First-principles data

Compound; Symmetry; Case; Functional; Remark; Result
orthorhombic ZnCd3Se2Te2; Pmm2; neutral antisite cadmium on the tellurium sublattice (next to 4 Cd), 32-atom cell, from the pure elements; SevenNet-0+D3(BJ) (machine-learned potential); -; defect formation energy 1.71 eV
MnNiSe3S; Cm; -; HSE06; doubtful; largest spin moment on one atom 3.480 μB
monoclinic In3AlGa4As4Sb4; Cm; -; r2SCAN; -; volume 28.6 Å³ per atom
tetragonal RuMoV; P4/nmm; substitutional chromium impurity at the vanadium site, 1 in 8; PBEsol; -; substitution energy 0.86 eV
monoclinic Zn4Si3GeO12; Cm; -; PBEsol0; -; calculated band gap 5.93 eV
Zr5Pt3; P63/mcm; Hf substituting for Zr (8-fold site), 1 in 20; r2SCAN+rVV10+SOC; doubtful: it includes the strain energy of another functional's geometry; substitution energy -0.03 eV
trigonal CaMg2PBi; P3m1; -; r2SCAN; -; mean electron mass 0.39 electron masses
Cu3Au-type SnPt3; -; substitutional copper impurity at the tin site, 12.5% Cu; r2SCAN+SOC; -; density of states within about 0.4 eV of the Fermi level 0.453 states/eV per atom
tetragonal Ir4BaSi4; I4/m; substitutional aluminum impurity at the silicon site, 1 in 12; HSE06; -; substitution energy 0.10 eV
rhombohedral SnInNi3S2; R-3m; -; r2SCAN+SOC; -; density of states within about 0.4 eV of the Fermi level 0.440 states/eV per atom
monoclinic AlInMgO4; Cm; neutral aluminum vacancy (4-fold site), 28-atom cell; PBEsol; -; "calculated widest gap near the Fermi level 2.253 eV; calculated gap between filled and empty levels 0.000 eV"
tetragonal W8Ta; I4/mmm; neutral antisite tantalum on the tungsten sublattice (next to 8 W), 27-atom cell; optPBE-vdW; doubtful; density of states within about 0.4 eV of the Fermi level 0.446 states/eV per atom